Simulation summary

MnHgCu3SbO6 (P1, #1), start: r²SCAN+U by G₀W₀@r2SCAN+U → CBM exchange splitting (G0W0, r²SCAN+U starting point) 0.00 eV, exchange splitting of the valence band maximum from G₀W₀ on top of r²SCAN+U 0.00 eV